With r2SCAN+rVV10, we obtain for PuBr3F (P1) a VBM offset between the two spin channels of 0.14 eV and an opposite-spin CBM relative to the overall CBM of 1.20 eV. Calculations on Sn2Ag2Te3 (P2_1/c) with r2SCAN+rVV10 (remark: metallic, and in good metals electrons carry most of the heat) yield a bulk/shear modulus ratio of 3.37, a longitudinal wave speed cL of 2.68 km/s, a transverse speed of sound of 1.24 km/s, an average sound velocity of 1.39 km/s, a Debye temperature TD of 135 K and a minimum lattice thermal conductivity κ_min of 0.30 W/(m·K). With r2SCAN+rVV10, we obtain for PaAcK2Te4 (P2/m) a formation enthalpy of -1.43 eV atom⁻¹. With DFT (r2SCAN), we obtain for Sc2Rh3Pt3 (Pmmm) a minimum scandium–rhodium bond distance d_min of 2.75 angstrom, a minimum rhodium–platinum bond distance d_min of 2.76 angstrom and a closest Pt–Pt contact distance of 2.78 angstrom.